{"compound": "NdIr₂P₂", "space_group": "P4/nmm, tetragonal", "method": "r²SCAN", "G [GPa]": 90, "Young's modulus E [GPa]": 233}
{"compound": "ZrSnSe₄", "space_group": "P3̄m1, trigonal", "method": "rev-vdW-DF2", "density [g cm⁻³]": 5.64, "energy relative to competing phases [meV/atom]": 34}
{"compound": "Cd₂Ge₃O₈", "space_group": "P4₃32, cubic", "method": "r²SCAN", "magnetization M [μB/atom]": 0.00}
{"compound": "TbPt₂Cu₃", "space_group": "P6/mmm, hexagonal", "system": "wavelength: 1240, thickness: 200", "method": "r²SCAN", "minimum plasma frequency over polarization directions [eV]": 3.99, "ω_p,mid/ω_p,max (principal values)": 0.71, "optical reflectance for 1240 nm light [%]": 83, "localized surface plasmon resonance quality factor −ε_1/ε_2 at 1240 nm": 1.41, "perceptual lightness L*": 82, "CIE a*": 0.00}
{"compound": "MgZn2P2", "space_group": "P-3m1", "method": "HSE", "computed E_g^dir [eV]": 2.20}
{"compound": "InSiTe₃", "space_group": "P3̄1m, trigonal", "method": "HSE06+D3", "computed E_g^dir [eV]": 1.25, "bandgap calculated with spin–orbit coupling (SOC) [eV]": 0.64, "density [g cm⁻³]": 6.01, "energy relative to competing phases [meV/atom]": -61}
{"compound": "LaHfSbO₆", "space_group": "P312, trigonal", "method": "r²SCAN", "high-frequency dielectric constant ε_∞": 3.81, "lowest zone-center optical phonon frequency [cm-1]": 98, "highest zone-centre vibrational frequency including the LO shift [cm-1]": 683, "mean polar phonon frequency [cm-1]": 158, "smallest principal static dielectric constant": 15.6}
{"compound": "Y₄Bi₃Te", "space_group": "I4/mmm, tetragonal", "method": "r²SCAN", "density [g cm⁻³]": 7.43, "energy relative to competing phases [meV/atom]": -2, "cohesion energy [eV per atom]": 4.46, "DOS at E_F [per eV per atom]": 0.26}
{"compound": "La2Fe2Se5", "space_group": "Cmc21", "system": "gap: own, wavelength: 589, thickness: 500", "method": "r2SCAN with independent particles and r2SCAN's gap", "spread in the absorption edge across light polarizations [eV]": 0.37, "absorption coefficient at 589 nm [per μm]": 17.89, "theoretical maximum solar cell efficiency for a film 500 nm thick [%]": 13.2, "ion-clamped dielectric constant within the independent-particle approximation (IPA)": 14.55}
{"compound": "As₂OSe₂", "space_group": "P1̄, triclinic", "system": "temperature: 300, mass of: Se, mass: 32.1", "method": "Boltzmann equation in r2SCAN+rVV10, with Se's mass set to 32.1", "share of κ_lat due to interband phonon tunnelling at 300 K (r2SCAN, Boltzmann equation, mass substitution on one element) [%]": 10.00, "four-phonon contribution to the total scattering rate of heat-carrying phonons at 300 K with one element's mass modified (BTE, r2SCAN) [%]": 8.0, "Λ_50 at 300 K (phonon BTE, r2SCAN, mass of one element changed) [nm]": 21.1, "lattice thermal conductivity along the a axis at 300 K from the Boltzmann transport equation in r2SCAN with the atomic mass of one element changed [W m⁻¹ K⁻¹]": 1.33, "b-axis lattice thermal conductivity at 300 K (BTE, r2SCAN) with the atomic mass of one element changed [W m⁻¹ K⁻¹]": 2.31, "c-axis lattice thermal conductivity at 300 K from the Boltzmann transport equation in r2SCAN with the atomic mass of one element altered [W m⁻¹ K⁻¹]": 1.20}
{"compound": "niobium gallium carbide MAX phase", "method": "r²SCAN", "magnetization M [μB/atom]": 0.00}
{"compound": "PrMgPb", "space_group": "I4/mmm, tetragonal", "method": "r²SCAN", "remark": "4f moments left out", "magnetization M [μB/atom]": 0.00}
{"compound": "AgMg₂GaSe₄", "space_group": "Pmn2₁, orthorhombic", "system": "temperature: 300", "method": "Boltzmann equation in r2SCAN", "κ_l,avg (300 K, phonon BTE, r2SCAN) [W m⁻¹ K⁻¹]": 1.98, "smallest principal value of the lattice thermal conductivity tensor at 300 K from the Boltzmann transport equation with r²SCAN [W m⁻¹ K⁻¹]": 1.81, "κ_L,max/κ_L,min at 300 K (r2SCAN, BTE)": 1.17, "mean ratio of phonon line width to phonon frequency at 300 K (DFT-BTE, r2SCAN) [%]": 2.07, "proportion of κ_L due to wave-like phonon tunnelling at 300 K (Boltzmann equation, r2SCAN) [%]": 5.91}
{"compound": "BeGa₂O₄", "space_group": "Pnma, orthorhombic", "method": "r2SCAN+U", "E_f [eV per atom]": -2.42}
{"compound": "1T-titanium(IV) selenide", "method": "r2SCAN+rVV10, with independent particles", "film extinction coefficient at 365 nm": 1.61, "film RI at 365 nm": 3.21}
{"compound": "CoNiPt₂", "space_group": "P4/mmm, tetragonal", "method": "r²SCAN", "magnetization M [μB/atom]": 0.93}
{"compound": "Ba₂Ca₂Sb₂S", "space_group": "I4/mmm, tetragonal", "method": "HSE", "magnetization M [μB/atom]": 0.00}
{"compound": "MnPd₂As", "space_group": "Fm3̄m, cubic", "method": "r²SCAN", "magnetization M [μB/atom]": 1.09}
{"compound": "Zn4Se3S", "space_group": "R3m", "method": "HSE", "phonon thermal conductivity in the direction of highest conductivity at 300 K from HSE06 Boltzmann transport calculations [W m⁻¹ K⁻¹]": 15.49}
{"compound": "Fe3Pb", "space_group": "Pmmn", "system": "(012) surface", "method": "r²SCAN", "surface energy per unit area [J m-2]": 0.90}
{"compound": "BaZr₅O₁₁", "space_group": "P2₁/c, monoclinic", "method": "r2SCANh", "static dielectric constant": 18.8}
{"compound": "Ga2SiTe", "space_group": "P-4m2", "system": "temperature: 600, bands: hse06, carriers: electrons, doping: 19", "method": "AMSET without the carriers' screening of phonons (r2SCAN's bands fitted to HSE06's, with spin-orbit coupling)", "μ_e (AMSET, 600 K) [cm² V⁻¹ s⁻¹]": 164, "second-best-axis μ_n at 600 K computed with AMSET [cm² V⁻¹ s⁻¹]": 130, "POP share of the total electron scattering rate at 600 K (pure crystal) [%]": 93, "1/τ_POP (electrons, pure crystal, 600 K) [per ps]": 27.8, "μ_e (n = 10¹⁹ cm⁻³, 600 K, AMSET) [cm² V⁻¹ s⁻¹]": 118, "σ (AMSET, n_e = 10¹⁹ cm⁻³, T = 600 K) [S/cm]": 188}
{"compound": "NbMo", "space_group": "Cmmm, orthorhombic", "method": "phonons alone in r2SCAN, at 300 K", "r2SCAN electron mean free path at 300 K, including any spin-orbit correction [nm]": 13.5, "phonon contribution to the electrical resistivity at 300 K at the r2SCAN level, with any spin-orbit coupling (SOC) correction included [μΩ-cm]": 5.30}
{"compound": "Ga₅P₃Se₃", "space_group": "Pmm2, orthorhombic", "system": "carriers: holes", "method": "HSE", "remark": "or more", "largest eigenvalue of the HSE06 hole effective mass tensor [m0]": 50}
{"compound": "ZnTeO₄", "space_group": "P2/c, monoclinic", "method": "r²SCAN", "K_0 [GPa]": 148}
{"compound": "Ta₄Ru", "space_group": "R3̄m, rhombohedral", "method": "r²SCAN", "density [g cm⁻³]": 16.17, "energy relative to competing phases [meV/atom]": 34, "cohesion energy [eV per atom]": 7.85, "DOS at E_F [per eV per atom]": 0.53}
{"compound": "NdBi3O6", "space_group": "R3", "method": "r2SCANh", "high-frequency dielectric constant ε_∞": 5.37, "lowest zone-center optical phonon frequency [cm-1]": 79, "highest zone-centre vibrational frequency including the LO shift [cm-1]": 582}
{"compound": "TiCrAs2", "space_group": "P-3m1", "system": "(01-12) surface", "method": "r²SCAN", "work function [eV]": 4.52}
{"compound": "Ca₃CdO₄", "space_group": "Pmmn, orthorhombic", "method": "perturbation theory (r2SCAN)", "ε_inf specified in the AMSET settings": 3.5}
{"compound": "kesterite AgCuZnSnSe₄", "system": "(213) slab", "method": "r2SCAN+rVV10", "remark": "may be polar", "surface energy per unit area [J m-2]": 0.57}
{"compound": "Pt5Ag", "space_group": "P4/mmm", "method": "r²SCAN", "remark": "the magnetic order is undecided", "magnetization M [μB/atom]": 0.12}
{"compound": "KNaLaTaO5", "space_group": "P4/nmm", "method": "r2SCAN+rVV10", "E_f [eV per atom]": -3.04}